Computed values

bare α-quartz SiO2(0001), closed by siloxane bridges, band of the symmetric C-H stretch of CH3 bonded to N (the lower in wavenumber of 2 such; 2 modes per cell) at the reacting site after the step Hf(NEtMe)4 → Hf(NEtMe)3* + NEtMe*, 1.4 nm² cell; r2SCAN+rVV10 (remark: not checked against measurements; the product may have lower forms); IR intensity per cell with the field normal to the surface 16 km/mol
amorphous InGaZnO4, H atom (neighbours Zn at 1.68 Å (which has 3 O), Ga at 1.71 Å (4 O); nearest O at 2.50 and 2.58 Å) at interstitial H (charge -1; as H on metal; nearest metals Zn at 1.7 Å, Ga at 1.7 Å, Zn at 2.7 Å, Ga at 3.2 Å and Ga at 3.2 Å); LAK on r2SCAN geometries (remark: such values missed their lab check, which had only other elements; a learned potential made the glass; usually not the lowest form at this charge); C_Q (e²qQ/h) of ²H 0.085 MHz; quadrupole asymmetry parameter η 0.15